First-principles data

Mn2Ni4GaAl (space group P4/mmm) by r²SCAN+SOC -> magnetic anisotropy constant -0.31 MJ/m³, magnetic anisotropy energy -0.030 meV per magnetic atom
NaZn(CO3)(OH) (space group Pc), T/K = 300 by DFT (r2SCAN) -> lattice thermal conductivity (a) 2.4 W/(m K)
hcp Tm (space group P63/mmc) by B3LYP (remark: 4f moments left out) -> spin moment of Tm 0.33 μB; vs experiment: ordered moment 7 μB (hexagonal, for Tm, neutron diffraction)
YIrSi (space group P4/nmm) by DFT (r2SCAN) -> field gradient Vzz (Ir) -4.05 ×10²¹ V/m², field gradient's asymmetry (Ir) 0.00, quadrupole coupling size (Ir) 79.8 MHz, highest NQR line (Ir) 39.9 MHz
HfPt6Cu (space group P4/mmm) by DFT (r2SCAN) -> field gradient Vzz (Hf) -3.39 ×10²¹ V/m², quadrupole coupling size (Hf) 276 MHz, highest NQR line (Hf) 59.1 MHz
Al2Ge2O7 (space group C2/c), Sb on Ge's site, in the growth that favours it most by r²SCAN with HSE06 band edges -> formation energy with Fermi level in mid gap 1.35 eV
CuIr2O6 (space group P321) by DFT (r2SCAN) -> sizes of spin moments (with spin-orbit coupling, Ir) 0.25 μB
Mg0.2Sr0.8O/GaN interface by DFT (r2SCAN) (remark: a learned potential made the glass) -> insulator density 4.184 g/cm³, insulator's optical permittivity 3.293